First-principles data

BaIrPd₂Ga₄ (space group R3̄m) / r2SCAN meta-GGA / volume 19 Å³ per atom
Bi₂NiSnO₆ (space group P2₁/c) / r2SCAN+U / Neel temperature 4.3 K / mean field temperature 8.4 K / Curie Weiss temperature -21 K / magnon bandwidth 3.8 meV / fastest magnon speed 2.3 km/s / slowest magnon speed 0.45 km/s
TaNiS₅ (space group Cmcm) / r2SCAN+rVV10 / field gradient Vzz (Ni) -0.87 ×10²¹ V/m² / field gradient's asymmetry (Ni) 0.24 / quadrupole coupling size (Ni) 3.40 MHz / highest NQR line (Ni) 1.72 MHz / field gradient Vzz (Ta) 4.96 ×10²¹ V/m² / field gradient's asymmetry (Ta) 0.42
Ti3In2Al (space group P4/mmm) / r2SCAN meta-GGA / states at the Fermi level 0.54 per eV per atom
Mn₂CoZn (space group P4mm) / r2SCAN meta-GGA / energy of formation -0.1 eV per atom
Y₆TiBi₂ (space group P6̄2m) / r2SCAN+rVV10 / resistivity times mean free path along worst axis 64.2 ×10⁻¹⁶ Ω m² / spin polarisation of current 12 %
Cs₃Sr₂I₂Cl₅ (space group I4/mmm) / r2SCAN shifted to the HSE06 gap+SOC / onset of direct absorption at 1 per μm 5.14 eV / calculated onset above band gap 0.18 eV / onset of direct absorption at 10 per μm 5.89 eV / direct absorption at 589 nm 0.00 per μm / efficiency of an ideal solar cell 0.5 μm thick by direct absorption 0.0 %
InTi3S6 (space group P-3m1) / r2SCAN+rVV10 / field gradient Vzz (In) 11.3 ×10²¹ V/m² / field gradient's asymmetry (In) 0.00 / quadrupole coupling size (In) 210 MHz / highest NQR line (In) 35.0 MHz